Calculated properties

Within r²SCAN, an extra Cu atom in amorphous ZnSnO3 (Fermi level at mid-gap) (remark: not checked against measurements; a learned potential made the glass) is found to have a stable charge state q of 2 e.
Within PBEsol on r²SCAN geometries, an extra La atom in organosilicate glass (SiCOH) with one methyl group to three Si (Fermi level at mid-gap) (remark: not checked against measurements; the glass is a bond-switching model; a higher charge may be more stable) is found to have a stable charge state q of 1 e.
Within HSE06 on r²SCAN geometries, Al_Si at the 30° Shockley partial in Si (#227) (Burgers vector 1/6⟨112⟩, line along ⟨110⟩, glide plane (111), core structure: glide set, with its core atoms paired along the line, one defect per 15.4 Å of line) (remark: not checked against measurements) is found to have a most stable charge state at the dislocation core with the Fermi level at mid-gap of -1 e and a lowest-formation-energy charge state in the bulk crystal, E_F at midgap of -1 e.
Within r²SCAN+rVV10 on r²SCAN geometries, an K atom dissolved interstitially in amorphous La2Si2O7 (Fermi level at mid-gap) (remark: not checked against measurements; a learned potential made the glass) is found to have a stable charge state q of 1 e.